## gaseous Co(CO)2(thf), name: dicarbonyl(tetrahydrofuran)cobalt
ωB97M-V//ωB97X-D3(BJ) results
remark: not checked against measurements
adiabatic ionization energy (AIE): 5.45 eV

## gaseous Fe(acac)3, name: tris(acetylacetonato)iron
ωB97M-V//ωB97X-D3(BJ) results
remark: not checked against measurements; a ground state's spin is unsure
adiabatic ionization energy (AIE): 7.71 eV